Simulation summary

Formula  Symmetry  Method  Remark  Result
intermetallic YTiAl  P4/nmm, no. 129  MACE-MPA-0 (machine-learned potential)  -  compression modulus 64 GPa
intermetallic HfZr2Rh6Ga3  Immm, no. 71  DFT-r2SCAN  without LO-TO splitting  ω_max(Γ) 225 cm-1